{"formula": "IrAuB", "sg": "Fddd, No. 70", "xc": "r2SCAN meta-GGA", "Ir-5d N(E_F) per eV per Ir atom": 0.26, "Au-5d N(E_F) per eV per Au atom": 0.057, "B-2p N(E_F) per eV per B atom": 0.13}
{"formula": "CaCuSn₂", "sg": "Immm, No. 71", "xc": "r2SCAN meta-GGA", "Ca-3d N(E_F) per eV per Ca atom": 0.24, "Cu-3d N(E_F) per eV per Cu atom": 0.074, "Sn-5s N(E_F) per eV per Sn atom": 0.049, "Sn-5p N(E_F) per eV per Sn atom": 0.31}
{"formula": "TlCeBr6", "sg": "R-3", "xc": "r²SCAN+rVV10", "Fermi-level DOS including spin-orbit effects [per eV per atom]": 0.35}
{"formula": "CuCmOTe", "sg": "P4/nmm", "xc": "r²SCAN shifted to the HSE06 gap", "theoretical offset of the absorption onset above the band gap [eV]": 0.14, "direct-transition absorption onset at α = 10 × 10⁴ cm⁻¹ [eV]": 2.92, "absorption coefficient at 589 nm from direct transitions [per μm]": 0.00, "limiting efficiency of a 0.5-micrometre-thick solar cell based on the direct absorption spectrum [%]": 14.3}